Within BEEF-vdW, the (100) surface of SrAgIn2Sn (space group I4mm) (6.9 Å film) is found to have a work function of 3.93 eV.